Computed values

Compound  Symmetry  System  Method  Remark  Top optical phonon [cm⁻¹]
CdHg3Se2Te2  Cmm2  -  DFT-LDA  without LO-TO splitting  198
NbPt3  #221  +1% equibiaxial strain in (001), other strain components zero  CHGNet 0.3.0 (machine-learned potential)  without LO-TO splitting  98